First-principles data

Formula & Space group & System & Theory & ¹⁴N nuclear quadrupole coupling constant [MHz] & N↑ − N↓ in the atom's Voronoi cell [electrons] \\
\hline
h-BN & - & pair made of a Be dopant on a B site and a Be dopant on a B site (BeB–BeB), at the measured lattice, charge 0, spin 1, about C1 symmetry, nucleus: N with 1 B at 1.42 Å and 2 Be at 1.59 to 1.60 Å, with the most spin & r²SCAN on HSE06 geometries & 5.36 & 0.684 \\
beta-Si3N4 & P63/m, no. 176 & Tc dopant on a Si site (TcSi), charge +2, spin 1/2, about Cs symmetry, nucleus: N with 2 Si at 1.78 to 1.81 Å and 1 Tc at 1.82 Å, 1.82 Å from the atom with the most spin, mean of 2 alike & r²SCAN on HSE06 geometries & 0.82 & 0.010 \\